First-principles data

Formula; Space group; System; Method; Remark; Result
Cd2BeSeTe2; P3m1, no. 156; -; r²SCAN; -; volume 28.7 Å³ per atom
L12 TiCo3; Pm-3m; +0.75% biaxial strain in the (001) plane; SOGGA; without LO-TO splitting; highest zone-center phonon frequency 303 cm⁻¹
Li3Au3H4F2; Cm, no. 8; -; r²SCAN; -; volume 11.5 Å³ per atom
LaInF6; Fm-3m, no. 225; -; r²SCAN; -; static dielectric constant 6.0